DFT results

With SCAN, we obtain for CaMg2WO6 (space group P2_1/c) (remark: doubtful: it includes the strain energy of another functional's geometry) a Ca3WO6–Mg3WO6 mixing energy (P21/c endmembers as reference) of 55.01 meV atom⁻¹.